Calculated properties

| crystal | space group | method | result |
|---|---|---|---|
| CsHfZr3As2Te4 | Pm | r²SCAN | volume per atom 31.2 A^3/atom |
| HgTe9 | C2 | r²SCAN+rVV10 | volume per atom 33.6 A^3/atom |
| Bi4Pb7Se13 | C2/m | HSE06 with spin-orbit coupling where it matters, at 300 K | conduction-band DOS effective mass from HSE06 0.24 m0 |
| ordered Hf0.5Ti0.5O2 | P21 | r²SCAN | volume per atom 10.2 A^3/atom |